{"formula": "bare ZrN(100)", "case": "etch step *Zr + *NH2 + HCl(g) → *Zr-Cl + NH3(g) (HCl turning NH2 into NH3; once the site has reacted with 2 HCl), 1.36 nm² cell", "xc": "RPBE//r2SCAN+rVV10", "remark": "not checked against measurements; other bonds change too", "best-site net reaction energy including product desorption, relative to the separated reactants [eV]": -1.25}
{"formula": "Ga-Zn-O in the amorphous phase (Ga:Zn at. ratio 1:2)", "case": "Zn atom (bonded to 4 O at 1.89 to 2.06 Å), melt-quench model no. 3, without defects", "xc": "LAK on r2SCAN geometries", "remark": "such values missed their lab check; a learned potential made the glass", "⁶⁷Zn quadrupole coupling constant (C_Q) [MHz]": -22.8}
{"formula": "zinc-blende GaP", "sg": "F4̄3m", "case": "ruthenium substitutional on gallium (RuGa), ground-state structure at each charge state q", "xc": "HSE06", "remark": "the spin is unsure; not checked against measurements", "(0/-1) charge transition level above the VBM at -1.5% hydrostatic volume change [eV]": 1.380, "(0/-1) charge transition level above the VBM at +1.5% hydrostatic volume change [eV]": 1.364, "charge transition level ε(0/-1) relative to the VBM at -2% biaxial strain in the (001) plane, most favorable defect orientation [eV]": 1.332, "charge transition level ε(0/-1) relative to the VBM at +2% biaxial strain in the (001) plane, most favorable defect orientation [eV]": 1.161, "ε(0/-1) − E_VBM for the lowest-energy orientation under [110] uniaxial stress at -1% strain [eV]": 1.296, "ε(0/-1) − E_VBM for the lowest-energy orientation under [110] uniaxial stress at +1% strain [eV]": 1.364}
{"formula": "Mo", "sg": "Im3̄m", "case": "cleavage through a sheet of interstitial B in the (100) plane, 2.52 B atoms/nm² (1 per 4 primitive surface cells), charge-neutral supercell, cleaved between atomic layers 1.58 Å apart", "xc": "RPBE on rescaled r2SCAN geometries", "remark": "not checked against measurements; may be of another magnetic state", "change in work of separation per B solute atom vs. the undoped crystal, without surface relaxation [eV]": -1.46, "ideal cleavage strength (rigid separation, estimated at the opening where the r2SCAN stress peaks) [GPa]": 35.3, "relative change in peak traction compared with the pure crystal, estimated at the r2SCAN peak opening [%]": -4.9}
{"formula": "an extra Ir atom in amorphous SiOₓ with x = 1.75", "case": "charge +3, mean over cells' lowest sites", "xc": "r2SCAN", "remark": "the glass is a bond-switching model", "total spin magnetic moment [μB]": 0.0}
{"formula": "Ni(CO)₄* → Ni(CO)₃* + CO* on CO-precovered (4.3 nm⁻²) Al/Ni-terminated NiAl(110)", "case": "0.94 nm² of surface per periodic cell", "xc": "harmonic transition-state theory on r2SCAN+rVV10//rev-vdW-DF2", "remark": "the same calculation in rev-vdW-DF2 missed its lab check on clean surfaces' barriers; an adsorbed state may be short-lived; it may split as it lands; may be too fast, as any rise to the separated fragments isn't counted", "base-10 logarithm of the forward reaction rate constant in s⁻¹ at 200 °C": 12.4, "base-10 logarithm of the forward reaction rate constant in s⁻¹ at 300 °C": 12.4, "base-10 logarithm of the forward reaction rate constant in s⁻¹ at 400 °C": 12.3}
{"formula": "one F atom replacing one O atom in a-InGaZnO₄ at a reduced density of 5.24 g/cm³", "case": "averaged over sites", "xc": "r2SCAN + transition-state theory", "remark": "a learned potential made the glass; not checked against measurements; a lower hop is often missed; one hop doesn't show how mobile it is", "log10 of the F jump frequency per second via the lowest-barrier path, q = +1, at 100 °C": -3.4, "log10 of the F jump frequency per second via the lowest-barrier path, q = +1, at 250 °C": 1.4, "log10 of the F jump frequency per second via the lowest-barrier path, q = +1, at 400 °C": 4.0}
{"formula": "H₂O adsorbed on Rh(111) precovered with hexafluoroacetylacetonate at 1.3 per nm²", "case": "1.57 nm² cell, hfac: hexafluoroacetylacetonate", "xc": "optB88-vdW//rev-vdW-DF2", "remark": "the same calculation in rev-vdW-DF2 missed its lab check on clean surfaces; the clean surface's cell may differ in width", "E_ads − E_ads(clean surface), positive if weaker [eV]": -0.57}
{"formula": "4H-SiC", "sg": "P6₃mc", "case": "iron substitutional on silicon (FeSi), at the h site of Si, total magnetic moment 5 μ_B for q = -1 and 4 μ_B for q = -2", "xc": "HSE06", "remark": "such values missed their lab check", "Franck–Condon energy E_FC in final charge state -1, from the ground-state geometry of initial charge state -2 [eV]": 0.27, "Huang–Rhys factor for lattice relaxation after the charge-state change -2 → -1, evaluated in charge state -1": 2.9, "ħΩ (charge -1, -1/-2 configuration coordinate) [meV]": 84, "Franck–Condon energy E_FC in final charge state -2, from the ground-state geometry of initial charge state -1 [eV]": 0.26, "Huang–Rhys factor for lattice relaxation after the charge-state change -1 → -2, evaluated in charge state -2": 2.8, "ħΩ (charge -2, -1/-2 configuration coordinate) [meV]": 83}
{"formula": "rutile (TiO₂)", "case": "fluorine substitutional on oxygen complexed with a fluorine substitutional on oxygen (FO–FO), charge +1, spin 1/2, about C1 symmetry, nucleus: Ti with 6 O at 1.86 to 2.03 Å, 2.87 Å from the atom with the most spin", "xc": "DD-PBE0 on HSE06 geometries", "remark": "this charge is never the stable one", "site spin magnetisation (Voronoi-cell integration) [electrons]": 0.105}
{"formula": "gaseous AlH2(NiPr2)", "case": "name: (diisopropylamido)dihydridoaluminium", "xc": "binary-encounter-Bethe (BEB) theory on G0W0 levels//ωB97X-D3(BJ)", "remark": "not checked against measurements", "position of the maximum in the electron ionisation cross-section [eV]": 70}
{"formula": "β-Si₃N₄", "case": "iron at an interstitial site (Feᵢ), ground-state structure at each charge state q", "xc": "r2SCAN", "remark": "the supercell may bias an open shell's anisotropy; not checked against measurements", "slope of defect formation energy vs. (001) biaxial tensile strain, charge state +1, Fermi level at VBM [meV/%]": -30, "∂E_form/∂ε for [100] uniaxial loading with free lateral relaxation, tensile strain positive, charge +1, Fermi energy at the VBM [meV/%]": -9}
{"formula": "hydroxylated wurtzite ZnO(101̄0) with 3.0 terminal OH, 3.0 bridging OH and 3.0 H₂O per nm²", "case": "C atom (in C4H13N2Si; bonded to 3 H and N; one of 4 alike) of the adsorbed product of the step O-H* + SiH(NMe2)3 → O-SiH(NMe2)2* + HNMe2, adsorption density 0.75 nm⁻²", "xc": "r2SCAN ΔSCF on r2SCAN+rVV10 geometries", "remark": "its lab check passed, but had no case like this; the product may have lower forms", "C 1s binding energy (referenced to the vacuum level of the adsorbate-free surface, calibrated to one measured line) [eV]": 290.43}
{"formula": "In-Zn-O in the amorphous phase (In:Zn at. ratio 5:1)", "case": "O atom (bonded to 3 In and 1 Zn; 3.72 Å from the defect) at an O vacancy with one H 2.1 Å away (charge -1; as H on metal; the missing O was bonded to 3 In; the metals nearest to the vacant site are In at 1.7 Å, In at 1.8 Å, In at 2.2 Å, In at 3.6 Å and In at 3.9 Å)", "xc": "r2SCAN", "remark": "such values missed their lab check; a learned potential made the glass; the structure isn't a minimum in HSE06; metals trap two of the electrons, and in HSE06 such forms are almost never as stable as charge +1; the sign means little, as η is near 1", "¹⁷O NMR quadrupolar coupling parameter C_Q [MHz]": -1.93, "EFG asymmetry parameter η": 0.92}
{"formula": "tungsten thermal ALD on W(110), precursor W(C₆H₆)₂, second reactant O₃, third reactant H₂", "case": "doses: 10 Pa for 2 s then 100 Pa for 10 s then 100 Pa for 10 s, with 5 s purges", "xc": "a mean-field microkinetic model on RPBE//rev-vdW-DF2 (worse than guessing on published processes)", "remark": "this model missed its lab check; the model has no sink for the precursor's carbon, so any that stays limits growth; saturation is unsure, as dense layers rebuild the surface; no growth of W, with solid W17O47 favoured; that may be false, as this functional puts deposition too far uphill", "net number of W atoms deposited per unit area per cycle at 200 °C [atoms/nm²]": 0.00, "net number of W atoms deposited per unit area per cycle at 300 °C [atoms/nm²]": 0.00}
{"formula": "TiB₂", "sg": "P6/mmm", "case": "lithium substitutional on titanium (LiTi), Δμ_i ≤ 0 and vacancy E_f ≥ 0 as the only bounds on the rich limits, no limits from other compounds", "xc": "PBEsol on r2SCAN geometries", "remark": "not checked against measurements; may not be converged with the cell's size", "dissolution energy of Li from bulk Li (Ti-rich) [eV]": 3.38, "dissolution energy of Li from bulk Li (B-rich) [eV]": -0.01}
{"formula": "c-BN", "case": "sulfur substitutional on nitrogen complexed with a silicon substitutional on boron (SN–SiB), ground-state structure at each charge state q", "xc": "r2SCAN", "remark": "the pair may not be bound; not checked against measurements", "relaxation volume in charge state +1 with the Fermi level at the valence band maximum [Å3]": 17.2, "defect relaxation volume in charge state +1 at E_F = E_CBM [Å3]": 17.7, "slope of defect formation energy vs. (001) biaxial tensile strain, charge state +1, Fermi level at VBM [meV/%]": -660, "strain derivative of the defect formation energy for uniaxial stress along [110] (tensile strain positive), charge state +1, E_F at the VBM, minimum over defect orientations [meV/%]": -360, "maximum strain derivative of the defect formation energy over orientations, uniaxial tension along [110], charge state +1, Fermi level at the VBM [meV/%]": -304}
{"formula": "gaseous Mg(NMe2)", "case": "name: (dimethylamido)magnesium", "xc": "G0W0@ωB97X-D3(BJ)//ωB97X-D3(BJ)", "remark": "not checked against measurements", "binding energy of occupied level 1, counted from the highest, with levels of like energy grouped [eV]": 7.3, "binding energy of occupied level 2, counted from the highest, with levels of like energy grouped [eV]": 7.4, "binding energy of occupied level 3, counted from the highest, with levels of like energy grouped [eV]": 10.6, "binding energy of occupied level 4, counted from the highest, with levels of like energy grouped [eV]": 10.9, "binding energy of occupied level 5, counted from the highest, with levels of like energy grouped [eV]": 12.4, "binding energy of occupied level 6, counted from the highest, with levels of like energy grouped [eV]": 13.2}
{"formula": "gas-phase dissociation CoCp(CO)(OH2)⁻ (in loosely held pieces) → Co(CO)(OH2)⁻ + Cp", "xc": "ωB97M-V//ωB97X-D3(BJ)", "remark": "not checked against measurements; spin-contaminated; a ground state's spin is unsure", "dissociation energy D_0 [eV]": 3.81}
{"formula": "Ta(NH₂)I₅* dissociation into TaI₅* + NH₂* on the nitrogen-terminated (101̄1) surface of ε-TaN", "xc": "optB88-vdW//rev-vdW-DF2", "remark": "the same calculation in rev-vdW-DF2 missed its lab check; the path may rise further; only an estimate, as no saddle converged; a reactant or product has no intact minimum", "forward barrier E_a,fwd, referenced to the adsorbed reactant [eV]": 0.22}
{"formula": "Br-terminated Si(100)-(2×1) (one Br per dimer atom)", "case": "one impact of a neutral 50 eV Ar atom, 0° incidence, line of flight 0.93 Å from Br located 2.1 Å above the top and 0.70 Å from Si located at the top, surface temperature 0 K", "xc": "RPBE on r2SCAN geometries", "remark": "not checked against measurements; one trajectory, not a mean", "net impact-induced energy change after slab relaxation, counting departed species at rest and taking the unimpacted slab plus free projectile as zero [eV]": 5.98}
{"formula": "HfF₄(100)", "case": "reaction Hf(dmae)3* + F* → Hf vacancy + HfF(dmae)3(g) (dmae = 2-dimethylaminoethoxide) at a top Hf atom (originally bonded to 6 F), simulation cell with a 1.52 nm² cross-section parallel to the surface", "xc": "RPBE//r2SCAN+rVV10", "remark": "not checked against measurements; a state may be metastable", "desorption energy of the etching product [eV]": -0.46}
{"formula": "Rh monomer on Pd(111)", "xc": "RPBE", "remark": "the same calculation in r2SCAN+rVV10 missed its lab check on metal adatoms; the slab's magnetism may be an artefact", "adsorption energy relative to the free atom (negative = bound) [eV]": -3.132}
{"formula": "Al₀.₂₅Ga₀.₇₅N(0001)–Al₂O₃ interface structure", "case": "N atom (bonded to 3 Ga at 1.86 to 1.88 Å; 0.0 Å from the defect's centre; 1.0 Å into the Al0.25Ga0.75N from the interface at the N face (000-1) of Al0.25Ga0.75N) at an N dangling bond (backed by three Ga) (charge -1; 1.0 Å into the Al0.25Ga0.75N from the interface at the N face (000-1) of Al0.25Ga0.75N) in a stack", "xc": "r2SCAN ΔSCF on HSE06 geometries", "remark": "atoms' shifts narrowly missed their lab check; one small model of the interface; the glass has partly ordered", "N 1s CLS vs. the same atom with the defect absent [eV]": -2.57}
{"formula": "amorphous In-Ga-Zn-O (In:Ga:Zn = 1:1:2)", "case": "Ga atom (neighbours O at 1.84, 1.84, 1.88 and 1.90 Å; nearest metal In at 3.08 Å; 6.63 Å from the defect) at an O vacancy holding one H (charge 0; as H on metal; the missing O was bonded to 2 Ga and 1 Zn; nearest metals Ga at 1.5 Å, Zn at 2.0 Å, In at 3.0 Å, Zn at 3.2 Å and Zn at 3.3 Å)", "xc": "LAK on r2SCAN geometries", "remark": "a learned potential made the glass; this form is never the stable one in HSE06", "integrated s spin density within the atom's PAW sphere [electrons]": 0.007, "l = 1 projected spin population in the atom's PAW augmentation sphere [electrons]": 0.006, "d-projected spin population within the atomic PAW sphere [electrons]": 0.001}
{"formula": "MgO", "sg": "Fm3̄m", "case": "gallium substitutional on magnesium complexed with hydrogen at an interstitial site (Ga_Mg–Hᵢ), charge +1, spin 1/2, about C4v symmetry, nucleus: O with 5 Mg at 2.11 to 2.20 Å and 1 Ga at 2.12 Å, 2.56 Å from the atom with the most spin, mean of 4 alike", "xc": "HSE06", "remark": "this charge is never the stable one", "¹⁷O principal hyperfine coupling constant (smallest in magnitude) [MHz]": -66.2, "¹⁷O A-tensor eigenvalue of intermediate magnitude [MHz]": -66.3, "¹⁷O A-tensor eigenvalue of largest magnitude [MHz]": -103, "core-polarization contribution to the ¹⁷O isotropic hyperfine coupling constant [MHz]": 8.96}
{"formula": "polar orthorhombic (Pca21) HfO₂ with Nd on 6.25% of the cation sites and compensating vacancies on 1.56% of the O sites", "case": "uniform switching through the tetragonal structure, (001) film, ε_biax = -2%, one quasirandom Hf₃₀Nd₂O₆₃ cell", "xc": "PBEsol", "remark": "the same calculation in r2SCAN+rVV10 missed its lab check; the tetragonal structure is distorted; real films switch at far lower fields", "intrinsic E_c from the steepest slope of the path (forward) [MV/cm]": 21.9, "intrinsic coercive field from the maximum slope of the switching path, backward [MV/cm]": 12.4}
{"formula": "AlH(CH3)2 adsorbed on Al-terminated γ-TiAl(110) precovered with 4.4 N(CH3)2 per nm²", "case": "1.37 nm² cell", "xc": "optB88-vdW//rev-vdW-DF2", "remark": "the same calculation in rev-vdW-DF2 missed its lab check on clean surfaces; the layer rearranges into a higher form than its reference, and a lower one may exist; an adsorbed state may be short-lived", "ΔE_ads (negative for stable adsorption) [eV]": -0.79, "E_ads − E_ads(clean surface), positive if weaker [eV]": 0.71}
{"formula": "gas-phase proton-transfer reaction MoO₂(NH₂)Br + NH₃ → MoO₂(NH₂)₂ + HBr", "xc": "ωB97X-D3(BJ)", "activation entropy at 298 K and 1 bar relative to the separated reactants on the singlet surface [J/(mol K)]": -146.1, "zero-point energy correction to the activation enthalpy from separated reactants (singlet pathway) [kJ/mol]": -7.2}
{"formula": "monoclinic HfO₂", "sg": "P2₁/c", "case": "calcium substitutional on hafnium complexed with hydrogen at an interstitial site (Ca_Hf–Hᵢ), charge 0, spin 1/2, about C1 symmetry, nucleus: Hf with 7 O at 2.07 to 2.16 Å, 2.07 Å from the atom with the most spin", "xc": "r2SCAN on HSE06 geometries", "remark": "this charge is never the stable one", "site spin magnetisation (Voronoi-cell integration) [electrons]": -0.017}
{"formula": "the aqueous half-reaction [TeOF(OH)4]⁻ + 2 H⁺ + 2 e⁻ ⇌ [TeOF(OH)2]⁻ + 2 H2O", "xc": "PBE0-D3(BJ)/SMD//B3LYP-D4 with no outer waters", "remark": "the same calculation in ωB97M-V/SMD missed its lab check; the method's mean absolute error on like measurements is 0.38 V", "E°_red (vs. SHE) [V]": 1.06}
{"formula": "wurtzite GaN", "sg": "P6₃mc", "case": "potassium substitutional on gallium (KGa), charge q = 0, electron spin 1, symmetry ≈ Cs", "xc": "DD-PBE0 on HSE06 geometries", "summed spin population Σρ(Ga) [electrons]": -0.03, "summed spin population Σρ(K) [electrons]": 0.08, "summed spin population Σρ(N) [electrons]": 1.95}